Calculated properties

compound & symmetry & case & method & remark & result \\
\hline
4H-SiC & P63mc & Be on Si's site next to P on Si's site, 4H polytype, charge 0, spin 1/2, on the hexagonal site of Si and the quasi-cubic site of Si, about C1 symmetry, nucleus: Si with 4 C at 1.86 to 1.90 Å, 1.86 Å from the atom with the most spin, the 3rd highest in isotropic coupling's size of 3 such & DFT-HSE06 & the isotropic part lacks core polarization & principal ²⁹Si hyperfine value (smallest in size) 24.7 MHz; principal ²⁹Si hyperfine value (middle in size) 25.0 MHz; principal ²⁹Si hyperfine value (largest in size) 26.3 MHz \\
V-substituted SnO2 (P42/mnm, Sn-site dopant fraction x = 4.17%, N_V = 1.1×10²¹ cm⁻³) & - & periodic dopants in the neutral charge state, lattice vectors of the r2SCAN-relaxed undoped host, spin-orbit effects omitted & TASK on r²SCAN geometries & not checked against measurements & band velocity relative to the undoped band's (corrected for the array's band folding, conduction band, at the level that one electron per dopant would reach) 0.83; spectral weight kept by the unfolded band (conduction band, at the level that one electron per dopant would reach) 86 %; share of the band on V (conduction band, at the level that one electron per dopant would reach) 5.1 %; share of the band on the replaced atom before doping (conduction band, at the level that one electron per dopant would reach) 2.3 % \\
MoF6(ads) → MoF5(ads) + F(ads) on Mo(110) at a B precoverage of 23.2 nm⁻² & - & lateral cell area: 1.12 nm² & harmonic transition-state theory on optB88-vdW//rev-vdW-DF2 & the same calculation in rev-vdW-DF2 missed its lab check on clean surfaces' barriers; only an estimate, as no saddle converged & log10 of the forward rate constant in s⁻¹ (200 °C) 10.9; log10 of the forward rate constant in s⁻¹ (300 °C) 11.3; log10 of the forward rate constant in s⁻¹ (400 °C) 11.5; log10 of the reaction probability per collision from the gas (300 °C) 0.0 \\
Ge & - & Na_Ge, -3 charge state, Na relaxes to an interstitial-like position next to the vacated site & DFT-r2SCAN & - & displacement of Na from the lattice site 1.11 Å \\
amorphous phase of In-Ga-Zn-O with 1:2:1 cation stoichiometry & - & O atom (bonded to 2 In and 1 Ga; 3.01 Å from the defect) at an O vacancy holding one H (charge +1; as H on metal; the missing O was bonded to 2 In and 1 Ga; nearest metals Ga at 1.9 Å, In at 2.3 Å, In at 2.3 Å, Zn at 3.0 Å and In at 3.7 Å) & HSE06 on r²SCAN geometries & such values missed their lab check; a learned potential made the glass & quadrupole coupling C_Q of ¹⁷O 6.69 MHz \\
LaF3(0001) facet & - & reaction La(acnac)2* + F* + Hacnac(g) → La(acnac)3* + HF(g) (acnac = 4-iminopent-2-en-2-olate) at a top La atom (originally bonded to 9 F), A = 1.33 nm² per surface cell & RPBE//r²SCAN+rVV10 & not checked against measurements; a state may be metastable; crowded by its periodic images & reaction energy of the ligand's uptake 2.53 eV \\
gas-phase addition pathway from WOCl4 + HBr to W(OH)BrCl4 & - & - & transition-state theory with Eckart tunneling on PBE0-D3(BJ)//ωB97X-D3(BJ) & not checked against measurements; may be far slower at low pressure & log10 of the rate constant in cm³ molecule⁻¹ s⁻¹ (100 °C, high-pressure limit) -23.7; log10 of the rate constant in cm³ molecule⁻¹ s⁻¹ (200 °C, high-pressure limit) -21.6; log10 of the rate constant in cm³ molecule⁻¹ s⁻¹ (300 °C, high-pressure limit) -20.2; log10 of the rate constant in cm³ molecule⁻¹ s⁻¹ (400 °C, high-pressure limit) -19.1 \\
gas-phase dissociation ScH(OiPr)2 → Sc(OiPr)2 + H & - & - & r²SCAN-D4//ωB97X-D3(BJ) & not checked against measurements & bond dissociation energy at 0 K 2.94 eV \\
monoclinic (P21/c) HfO2 with N on 1.56% of the anion sites and F on 1.56% of the anion sites & - & stress-free, Hf32O62NF cell & DFT-r2SCAN & not checked against measurements & energy relative to the polar Pca21 phase -65.0 meV per formula unit \\
α-Al2O3 (0001) (hydroxylated, bridging OH: 15.3 nm⁻²) & - & C atom (in C6H6N; bonded to H and 2 C; one of 5 alike) of the adsorbed product of the step OH* + aniline → NHPh* + H2O, adsorption density 0.73 nm⁻² & PBEsol ΔSCF on r²SCAN+rVV10 geometries & not checked against measurements; the product may have lower forms & core-level C 1s binding-energy shift (relative to C bonded to H and 2 C in gaseous aniline, C-C 1.39 to 1.40 Å) -1.56 eV \\
luzonite Ga3AlAs4 & P-43m & Fe on Ga's site, an ordered alloy, with the pure elements as reservoirs & r²SCAN with HSE06 band edges & not checked against measurements & formation energy with Fermi level in mid gap 1.56 eV; most stable charge with Fermi level in mid gap -1 e \\
indium zinc oxide (amorphous, 2 In per 1 Zn) & - & Zn atom (bonded to 4 O; 3.42 Å from the defect) at interstitial H (charge -1; as a hydroxyl; nearest metals Zn at 2.3 Å, In at 2.5 Å, In at 2.7 Å, In at 2.8 Å and In at 2.9 Å) & DFT-r2SCAN & not checked against measurements; a learned potential made the glass; it may ionize in a larger cell; metals trap two of the electrons, and in HSE06 such forms are almost never as stable as charge +1; without the cell's charged background, about 0.2 eV higher per unit of positive charge; with the core hole its sign may differ & initial-state Zn 1s binding-energy shift (relative to its element's mean in the defect-free film) -0.04 eV; initial-state Zn 1s binding-energy shift (relative to the same atom without the defect) -0.02 eV \\
clean NiSi(010) slab (Miller indices referred to the Pnma cell with b shortest) & - & N atom (bonded to 2 C and Hf) of intact adsorbed Hf(NEtMe)4, adsorption density 0.44 nm⁻² & r²SCAN on r²SCAN+rVV10 geometries & the thin slab distorts; the surface is metastable, as it has a lower form; a charge-transfer final state, so the main line may lie higher & Bader charge of N (with the core hole, counting its charge) -1.18 e; adsorbate's gain of Bader electrons with the core hole (which overstates the charge transfer) 0.61 \\
amorphous Ga-Zn oxide (Ga:Zn = 1:1) & - & Ga atom (bonded to 4 O; 3.61 Å from the defect) at interstitial H (charge -1; as H on metal; nearest metals Zn at 1.7 Å, Zn at 1.7 Å, Zn at 3.2 Å, Ga at 3.3 Å and Ga at 3.3 Å) & DFT-r2SCAN & such values missed their lab check; a learned potential made the glass; usually not the lowest form at this charge & quadrupole coupling C_Q of ⁷¹Ga -13.1 MHz; field-gradient asymmetry η 0.65 \\
adlayer of Cp on Al/Cu-terminated θ-CuAl2(101) & - & lateral cell area: 1.41 nm² & r²SCAN+rVV10//rev-vdW-DF2 & not checked against measurements; the surface itself rearranges & mean formation energy per adsorbate (5.0 per nm², against CH4(g) and H2(g)) 6.49 eV \\
interstitial N at the coincidence interface of B20 CoSi(001) with two sheets of graphene & - & 1 solute atom/0.77 nm², supercell matching 4:15 surface cells, rotation θ = 15°, ε(graphene) = 0.8%, -3% & r²SCAN+rVV10 & the same calculation in r2SCAN missed its lab check; an idealized interface, with no sites tried inside the graphene; r2SCAN probably overstates its magnetism; may not be fully relaxed; the host has moments that may be an artifact; the interface was relaxed in a higher electronic state & Rice-Wang change in the work of separation per solute atom (negative if embrittling) (solute on the graphene fracture surface) 4.63 eV; change in the work of separation per area (solute on the graphene fracture surface) 0.97 J/m² \\